According to Boltzmann equation in r²SCAN+U, with La's mass set to 45, lanthanum iron borate (LaFe3(BO3)4) (R32) (temperature: 600, mass of: La, mass: 45.0) (remark: without scattering by spins) has an average lattice thermal conductivity at 600 K (BTE, r2SCAN+U) with the atomic mass of one element changed of 2.65 W m-1 K-1, a lattice thermal conductivity along the most conductive direction at 600 K from the Boltzmann transport equation (r2SCAN+U, atomic mass of one element changed) of 2.70 W m-1 K-1, a lattice thermal conductivity along the least conductive direction at 600 K (BTE, r2SCAN+U, atomic mass of one element modified) of 2.54 W m-1 K-1, a ratio of highest to lowest directional lattice thermal conductivity at 600 K from the Boltzmann transport equation with r2SCAN+U and a modified atomic mass for one element of 1.06, an average isotopically pure lattice thermal conductivity at 600 K (BTE, r2SCAN+U, atomic mass of one element modified) of 2.67 W m-1 K-1 and a κ_L along a at 600 K (r2SCAN+U BTE, one element's mass changed) of 2.70 W m-1 K-1.